{"formula": "ordered Ta0.8Nb0.2C", "sg": "I4/m", "xc": "r2SCAN", "E_form [eV per atom]": -0.7}